## monoclinic SrNiBi₂ (space group C2/m, no. 12)
r2SCAN+rVV10 results
n(Ni 3d) per atom summed over filled states: 9.0
Ni 3d-band center vs. EF (occupied states): -1.68 eV
n(Bi 6s) per atom summed over filled states: 1.8
Bi 6s-band center vs. EF (occupied states): -10.99 eV
n(Bi 6p) per atom summed over filled states: 3.8
Bi 6p-band center vs. EF (occupied states): -2.58 eV

## rhombohedral Zr₂Co₃Zn (space group R-3m, no. 166)
r²SCAN results
Zr-4d N(EF) per eV per Zr atom: 1.29
Co-3d N(EF) per eV per Co atom: 0.87
Zn-3d N(EF) per eV per Zn atom: 0.028

## orthorhombic Mg₅Ag₆Ga (space group Immm, no. 71)
r²SCAN results
hyperbolic window width: 0.00 eV
⟨ε2^inter⟩ (800–2500 nm): 24

## orthorhombic C₅H₇NO₃ (space group Fdd2, no. 43)
r2SCAN+rVV10 results
n-type DOS effective mass: 12 m_e
CB effective density of states at room temperature: 1e+21 cm⁻³
spacing of the two lowest CBs: 0.00 eV
valence-band hole effective mass: 13 m_e
hole density-of-states effective mass: 14 m_e
effective density of states in the valence band at room temperature: 1.3e+21 cm⁻³

## tetragonal Ni₂RuZnN (space group P4/mmm, no. 123)
r²SCAN results
volume: 11 Å^3/atom

## tetragonal NaPd₂Ge₂ (space group I4/mmm, no. 139)
r²SCAN results
n(Pd 4d) per atom summed over filled states: 9.3
Pd 4d-band center vs. EF (occupied states): -3.63 eV
n(Ge 4s) per atom summed over filled states: 1.5
Ge 4s-band center vs. EF (occupied states): -8.94 eV
n(Ge 4p) per atom summed over filled states: 2.8
Ge 4p-band center vs. EF (occupied states): -3.42 eV

## rhombohedral PaOBr (space group R-3m, no. 166)
r2SCAN+rVV10 results
mn* parallel to the (001) plane: 2.4 m_e

## orthorhombic BaAgIn₂ (space group Cmcm, no. 63)
r²SCAN results
avg. Bader vol. (Ba): 30.2 Å³
avg. Bader vol. (Ag): 25.0 Å³
avg. Bader vol. (In): 31.1 Å³

## tetragonal BeCdSn₂As₄ (space group I-42m, no. 121)
r2SCAN+rVV10 results
mn* parallel to the (001) plane: 0.12 m_e
electron m* (∥ c): 0.14 m_e

## triclinic Au₅AlSn₄ (space group P-1, no. 2), 119Sn nuclear gamma resonance (NGR) spectrum
r²SCAN results
average isomer shift relative to CaSnO₃ or SnO₂: 2.45 mm/s

## orthorhombic C₂H₆ClN₅ (space group P2₁2₁2₁, no. 19)
r2SCAN+rVV10 results
energy above the convex hull: 335 meV per atom
energy of cohesion: 3.97 eV per atom
volumetric mass density: 1.53 g/cm^3

## trigonal NaCoZnH₆ (space group P312, no. 149)
r2SCAN + spin-orbit coupling results
band gap Eg including spin-orbit coupling (r2SCAN): 1.86 eV